| Compound | System | Functional | Remark | Result |
|---|---|---|---|---|
| the reaction BH3* → BH2* + H* on Mo(110) precovered with 10.7 O per nm² | 1.12 nm² cell | r²SCAN+rVV10//rev-vdW-DF2 | the same calculation in rev-vdW-DF2 missed its lab check on clean surfaces' barriers; the layer has a lower arrangement that the search missed; the barrier may be far too high, as the path may not begin at the reactant's lowest pose; the layer rearranges into a higher form than its reference, and a lower one may exist; the barrier may be too low, as DFT didn't follow the whole path | intrinsic activation energy of the surface step, from the adsorbed reactant 0.80 eV; change in transition-state energy from the clean surface, with both energies relative to the gas 1.36 eV |
| reaction cyclo[CH2CH2CHCHCH]* → CpH* + H* on N-terminated ε-TaN(10-11) | - | r²SCAN+rVV10//rev-vdW-DF2 | the same calculation in rev-vdW-DF2 missed its lab check; the barrier may be too low, as DFT didn't follow the whole path | intrinsic activation energy of the surface step, from the adsorbed reactant 0.92 eV |
| surface reaction CoH(PF3)_ads → Co(PF3)_ads + H_ads on CoAl(110), Al/Co termination | - | RPBE//rev-vdW-DF2 | a ligand is bound by another atom than usual; the program warned about an electronic state | intrinsic activation energy of the surface step, from the adsorbed reactant 0.03 eV |
| dissociation of adsorbed RuH(PF3)3 into adsorbed RuH(PF3)2 and adsorbed PF3 on the Ru/Si-terminated (110) surface of CsCl-type RuSi | - | rev-vdW-DF2 | this method missed its lab check | intrinsic activation energy of the surface step, from the adsorbed reactant 0.85 eV |
| CH3NHC* dissociation to CH3NC* + H* at the (110) surface of tungsten | - | RPBE//rev-vdW-DF2 | - | intrinsic activation energy of the surface step, from the adsorbed reactant 1.07 eV |
| reaction Ru(CH2C(CH)CH2)(cymene)* → Ru(cymene)* + CH2C(CH)CH2* on Ru(0001) | cymene: p-cymene | optB88-vdW//rev-vdW-DF2 | the same calculation in rev-vdW-DF2 missed its lab check | intrinsic activation energy of the surface step, from the adsorbed reactant 0.38 eV |
| decomposition of surface-bound C2H6 to 2 surface-bound CH3 fragments on the Rh(211) facet | - | rev-vdW-DF2 | this method missed its lab check | intrinsic activation energy of the surface step, from the adsorbed reactant 1.43 eV; TS energy vs. gas-phase reactant 1.04 eV |
| SiH3* -> SiH2* + H* on PtSi(011) with Si termination, in the b < a < c setting | - | r²SCAN+rVV10//rev-vdW-DF2 | the same calculation in rev-vdW-DF2 missed its lab check; the saddle has no imaginary mode on a rigid slab | intrinsic activation energy of the surface step, from the adsorbed reactant 0.74 eV |
| cyclo[CH(SiH)CHCHCHCH]* ⟶ (Cp)* + SiH* on CoSi(100) with mixed Co/Si termination | - | r²SCAN+rVV10//rev-vdW-DF2 | the same calculation in rev-vdW-DF2 missed its lab check; the slab's lower magnetic state isn't used | intrinsic activation energy of the surface step, from the adsorbed reactant 0.86 eV |
| the reaction SiH3Cl* → SiH2Cl* + H* on Si-terminated CoSi2(111) | - | RPBE//rev-vdW-DF2 | DFT didn't follow the whole path; the reactant is unbound in this method, so this means little | intrinsic activation energy of the surface step, from the adsorbed reactant 0.40 eV |
| cyclo[C(CH2CH3)CH2CH2CH2CH]* → cyclo[C(CH2CH3)CH2CH2CHCH]* + H* on Ni(111) | - | rev-vdW-DF2 | this method missed its lab check | intrinsic activation energy of the surface step, from the adsorbed reactant 0.30 eV; TS energy vs. gas-phase reactant -0.78 eV |
| reaction HI* → H* + I* on Al-terminated θ-CuAl2(001) precovered with 10.9 F per nm² | slab cell with a surface area of 1.46 nm² | r²SCAN+rVV10//rev-vdW-DF2 | the same calculation in rev-vdW-DF2 missed its lab check on clean surfaces' barriers; the surface itself rearranges; the layer rearranges into a lower form than its reference; the layer has a lower arrangement that the search missed; counts from the reactant's rearranged layer; the top may be too high, as its layer is in a higher form than the reactant's; the search may have missed a lower arrangement of the layer; may include a further rebuilding of the surface; only an estimate, as no saddle converged; the top lies below the separated reactants or products | intrinsic activation energy of the surface step, from the adsorbed reactant -0.27 eV |
| the reaction CH2OH* → HCHO* + H* on Pt(111) | - | rev-vdW-DF2 | this method missed its lab check | intrinsic activation energy of the surface step, from the adsorbed reactant 0.75 eV |
| CHCHC(CHC)CHC* dissociation to CCHC(CHC)CHC* + H* at the (0001) surface of cobalt | - | r²SCAN+rVV10//rev-vdW-DF2 | the same calculation in rev-vdW-DF2 missed its lab check; its magnetic state may differ from rev-vdW-DF2's | intrinsic activation energy of the surface step, from the adsorbed reactant 0.75 eV |
| the reaction TiI4* → TiI3* + I* on Si-terminated C49-TiSi2(021) (axes a < c < b) | - | RPBE//rev-vdW-DF2 | the surface itself rearranges; the saddle has no imaginary mode on a rigid slab; it probably has a faster way to split | intrinsic activation energy of the surface step, from the adsorbed reactant 0.06 eV |
| dissociation step *Ir(CH2CHCH2)(CO)3 → *Ir(CO)3 + *CH2CHCH2 on the (111) facet of Ir | - | r²SCAN+rVV10//rev-vdW-DF2 | the same calculation in rev-vdW-DF2 missed its lab check; a bond is so stretched that an adsorbate may be little more than its pieces; a ligand is bound by another atom than usual; it probably has a faster way to split | intrinsic activation energy of the surface step, from the adsorbed reactant 0.55 eV |
| the reaction Mo(N(CH3)2)3* → Mo(N(CH3)2)2* + N(CH3)2* on Si-terminated hexagonal MoSi2(10-11) | - | optB88-vdW//rev-vdW-DF2 | the same calculation in rev-vdW-DF2 missed its lab check; the saddle has no imaginary mode on a rigid slab | intrinsic activation energy of the surface step, from the adsorbed reactant 0.06 eV |
| surface reaction ScCl3_ads → ScCl2_ads + Cl_ads on Al3Sc(111), Al/Sc termination | - | optB88-vdW//rev-vdW-DF2 | the same calculation in rev-vdW-DF2 missed its lab check | intrinsic activation energy of the surface step, from the adsorbed reactant 0.72 eV; TS energy vs. gas-phase reactant -2.34 eV |
| dissociation of adsorbed SiHCl2 into SiCl2* and H* on Si-terminated t-WSi2(112) (tetragonal) | - | r²SCAN+rVV10//rev-vdW-DF2 | the same calculation in rev-vdW-DF2 missed its lab check | intrinsic activation energy of the surface step, from the adsorbed reactant 0.65 eV |
| the reaction Ni(EtCp)2* → Ni(cyclo[C(CHCH3)CHCHCHCH])(EtCp)* + H* on Al/Ni-terminated NiAl(110) precovered with 12.2 Al per nm² | 1.64 nm² cell | RPBE//rev-vdW-DF2 | - | intrinsic activation energy of the surface step, from the adsorbed reactant 1.25 eV; TS energy vs. gas-phase reactant 1.15 eV |
| the reaction Al(CH3)2ClF* → Al(CH3)2F* + Cl* on Al-terminated RuAl(100) | - | rev-vdW-DF2 | this method missed its lab check | intrinsic activation energy of the surface step, from the adsorbed reactant 0.09 eV |
| surface reaction CO2_ads → CO_ads + O_ads on IrAl(110), Al/Ir termination | - | optB88-vdW//rev-vdW-DF2 | the same calculation in rev-vdW-DF2 missed its lab check | intrinsic activation energy of the surface step, from the adsorbed reactant 0.24 eV; TS energy vs. gas-phase reactant -0.31 eV |
| the reaction SiClF3* → SiClF2* + F* on Si-terminated Mo3Si(110) | - | rev-vdW-DF2 | this method missed its lab check | intrinsic activation energy of the surface step, from the adsorbed reactant 0.61 eV; TS energy vs. gas-phase reactant 0.34 eV |
| elementary step Al(CH2CHCH2)I2* → AlI2* + CH2CHCH2* on RhAl(110) with mixed Al/Rh termination | - | rev-vdW-DF2 | this method missed its lab check | intrinsic activation energy of the surface step, from the adsorbed reactant 1.15 eV; TS energy vs. gas-phase reactant -2.36 eV |